Compound & Case & Functional & Remark & Arrhenius activation energy of molecular desorption (250 °C) [eV] & Log10 of the rate constant of molecular desorption in s⁻¹ (150 °C) & Log10 of the rate constant of molecular desorption in s⁻¹ (250 °C) & Log10 of the rate constant of molecular desorption in s⁻¹ (350 °C) \\
\hline
methylated amorphous SiO2 (a model of SiOCH), with 2.8 Si-CH3 and 1.4 OH per nm² & bis(ethylcyclopentadienyl)ruthenium adsorbed on a full inhibitor layer of (dimethylamino)dimethyl(octyl)silane (bound by SiMe2(nOct)(NMe2) + H* → SiC10H23* + C2H7N; 0.7 per nm²), 1.45 nm² cell & transition-state theory on optB88-vdW//r2SCAN+rVV10 & not checked against measurements; one patch of a glass that a learned potential made; the slab may have a lower form; with estimated vibrations & 0.81 & 8.5 & 10.4 & 11.6 \\